DFT results

Crystal; Space group; Case; Theory; Frequency at 50% cumulative lattice thermal conductivity [cm^-1]; Frequency at 90% cumulative lattice thermal conductivity [cm^-1]
monoclinic DyP5; P21/m, No. 11; at 300 K; r2SCAN; 52; 134
Ag2MgP2S6; C2/c; at 300 K; r2SCAN+rVV10; 35; 138
ScIn(AsO4)2; I-4m2; at 300 K; r2SCAN; 78; 205
orthorhombic Pt2AlCrO8; Immm, No. 71; at 300 K; r2SCAN; 101; 220